Calculated properties

According to r2SCAN, hexagonal Fe8Ni (P63/mmc) has a bulk modulus of 164 GPa.